trigonal AgAl₅ in P3̄m1, #164 by DFT (r2SCAN) => ρλ product along the least favorable axis 9.80 ×10⁻¹⁶ Ω m²
thenardite (sodium sulphate) by DFT (r2SCAN) => m_h* along c 3.6 mₑ, hole mass along the b-axis 7.7 mₑ, hole effective mass along [100] 21 mₑ
hexagonal C₂Hf₄SSn in P6̄m2, #187, 119Sn Mössbauer spectrum by DFT (r2SCAN) => isomeric shift of Sn referred to CaSnO₃ or SnO₂ 2.02 mm/s, Mössbauer quadrupole splitting of tin 2.33 mm/s, principal component of the electric field gradient at the tin site -28.1 ×10²¹ V/m², η_Q(Sn) 0.00
orthorhombic CoSn₂Y in Immm, #71 by DFT (r2SCAN) => average interband ε₂ between 800 and 2500 nm 27
tetragonal GeLa₂Pt₄Si₃ in P4̄m2, #115 by DFT (r2SCAN) => average volume per atom 18.6 A^3/atom
orthorhombic ordered Zr₀.₅Ti₀.₅Co in Cmcm, #63 by DFT (r2SCAN) => modulus of the titanium nuclear quadrupole coupling e²Qq/h 2.03 MHz, highest nuclear quadrupole resonance frequency of titanium 0.416 MHz, principal component of the electric field gradient at the cobalt site 0.50 ×10²¹ V/m², η_Q(Co) 0.57, modulus of the cobalt nuclear quadrupole coupling e²Qq/h 5.07 MHz, highest nuclear quadrupole resonance frequency of cobalt 1.05 MHz
orthorhombic Au₃Ca₂Ge in Pmm2, #25 by DFT (r2SCAN) => elastic constant C11 62.9 GPa, elastic constant C12 37.9 GPa, elastic constant C13 44.0 GPa, elastic constant C22 152 GPa, elastic constant C23 80.1 GPa, elastic constant C33 147 GPa
TlCuPSe3 in P21/c by DFT (r2SCAN) => electron effective mass m_n* (density of states) 1.1 mₑ, N_C (300 K) 2.9e+19 cm^-3, ΔE to next CB 0.00 eV, hole effective mass m_h* 2.5 mₑ, valence-band density-of-states effective mass 5.1 mₑ, valence band effective density of states N_v at room temperature 2.9e+20 cm^-3